β-Ga2O3 in C2/m, iron-beryllium pair (Fe(Ga)–Be(Ga)), charge +1, at a 4-fold site of Ga and a 6-fold site of Ga, C1 symmetry, local vibrational mode: the 2nd highest of 2; DFT-r2SCAN (remark: its lab check passed, but had no case like this; may lie within the host's longitudinal optical band); harmonic wavenumber ν̃ 857 cm^-1
a-SiO2 surface at a coverage of 4.1 OH/nm², band of the bend of OH bonded to Si (one mode per cell) at the reacting site after the step O-H* + O-SiMe2(NMe2)* → (O)2SiMe2* + HNMe2 (earlier: SiMe2(NMe2)2 binds at O-H and loses NMe2 as HNMe2), supercell cross-section 1.5 nm²; r2SCAN+rVV10 (remark: such values missed their lab check in r2SCAN+rVV10; one small patch, and a learned potential made the glass; the product may have lower forms); band position (harmonic approximation) 849 cm^-1